Cs2Rb2NaLi3S4 [Fmm2] by HSEsol -> calculated minimum vertical band gap 3.615 eV